Computed values

Calculations on a neutral Ca vacancy (12-fold site) in Ca3Al2Ge2 (Immm) (35-atom cell, from the pure elements) with DFT (PBE) yield a formation energy E_f of 2.63 eV. Calculations on a neutral Mg-site vacancy in Mg2NCl (No. 166) (28-atom simulation cell) with PBE+D3(BJ) yield a net μ_spin per cell of 2 μ_B and a maximum spin magnetic moment on a single atom of 0.450 μ_B. With DFT-LDA, we obtain for Cd2HgSTe2 (P3m1) a calculated energy separation between the highest filled and lowest empty states of 0.000 eV. Calculations on the (0001) surface of h-MgO (P63/mmc) (10.6 Å film) with r2SCAN meta-GGA yield an electron affinity χ of 1.87 eV. In experiments on MgO (Fm-3m), the electron affinity is 1 eV. Calculations on a neutral Te antisite on the Pb site in ordered PbS0.5Te0.5 (No. 166) (28 atoms per supercell, pure elements as reference) with DFT (PBEsol) yield a formation energy E_f of 1.87 eV. With SevenNet-0 (machine-learned potential), we obtain for the Hf3N2 (11-20) surface (No. 160) (t_film = 4.8 Å) a specific surface energy of 1.67 J/m2. With DFT (PBE), we obtain for chalcopyrite CuAlSe2 (remark: doubtful) an average high-frequency dielectric constant of 8.190 and a static refractive index n(0) averaged over directions of 2.862. Measurements on it find an electronic permittivity of 6.3 (chalcopyrite, from refractive index squared) and a refractive index of 2.6 (chalcopyrite). With DFT (PBE), we obtain for the InYAl2N4 (11-20) surface (No. 156) (t_film = 8.5 Å) a calculated band-gap energy of 1.31 eV. Calculations on a (001) film of RhCo (about 8 Å thick ({10-11} on the underlying hexagonal axes)) with DFT (PBE) yield an electronic density of states near the Fermi level (within about 0.2 eV) of 1.421 states/eV per atom, a spin polarisation of the electronic states near the Fermi level of -36.44 % and a maximum spin magnetic moment on a single atom of 1.904 μ_B. Calculations on the ScAuGe (100) surface (No. 129) (t_film = 9.5 Å) with DFT (PBE) yield an E_vac − E_F of 3.77 eV. Calculations on the IrPtAl3 (11-20) surface (No. 156) (t_film = 4.2 Å) with WC yield an electronic density of states near the Fermi level (within about 0.2 eV) of 0.734 states/eV per atom. Calculations on the (11-20) surface of GeSi4C (P3m1) (7.2 Å film) with DFT (PBE) yield an electronic density of states near the Fermi level (within about 0.2 eV) of 0.233 states/eV per atom. Calculations on the L12 Fe3Ge (111) surface (t_film = 4.2 Å) with DFT (PBEsol) yield an electronic density of states near the Fermi level (within about 0.2 eV) of 1.121 states/eV per atom, a spin polarisation of the electronic states near the Fermi level of -51.10 % and a maximum spin magnetic moment on a single atom of 2.274 μ_B. With DFT (PBEsol), we obtain for the MoCrC2 (10-10) surface (No. 164) (t_film = 4.9 Å) (remark: doubtful) an electronic density of states near the Fermi level (within about 0.2 eV) of 0.862 states/eV per atom. Calculations on a neutral Rh vacancy in TaRhCo2 (P4/mmm) (32-atom cell) with AM05 yield an electronic density of states near the Fermi level (within about 0.4 eV) of 1.006 states/eV per atom. With SevenNet-0 (machine-learned potential), we obtain for TaVN2 (No. 38) a ΔH_f of -0.99 eV per atom. Calculations on 3R-NbS2 with r2SCAN meta-GGA yield an electronic density of states near the Fermi level (within about 0.2 eV) of 0.834 states/eV per atom and an avg. Fermi velocity v_F of 2.497 10⁵ m/s. Calculations on an atomically thin sheet of Bi3SbSe2Te4 (No. 6) (1 layer thick) with DFT-LDA (remark: doubtful) yield an ionisation energy of 5.46 eV. With DFT (PBEsol), we obtain for a neutral Au antisite on the In site (4-fold site) in RbAu4In6 (No. 187) (33 atoms per supercell, pure elements as reference) a formation energy E_f of 0.42 eV. Calculations on InAlO3 (No. 155) with DFT (PBE) yield an atomic volume of 11.0 Å³/atom. Calculations on ZrNb3N4 (No. 221) with SevenNet-0 (machine-learned potential) (remark: doubtful: the cell and its end members may not have kept one structure) yield an energy of mixing ΔE_mix (reference states: ZrN and NbN, both in space group Fm-3m) of -8.458 meV per atom. With SevenNet-0 (machine-learned potential), we obtain for Zn2Al5 (C2/m) (remark: without LO-TO splitting) a highest optical phonon frequency at Γ of 243 cm-1. With vdW-DF2, we obtain for Sb substituting for Sn (next to 1 Ge and 3 Si) in Sn2GeSi (R3m) (6.25% Sb) an electronic density of states near the Fermi level (within about 0.4 eV) of 0.156 states/eV per atom. Calculations on an As dopant on a Te site (site 2 of 3) in ordered BiSbSe1.5Te1.5 (No. 160) (site fraction 1/12) with rVV10 yield a ΔE_sub of 0.80 eV.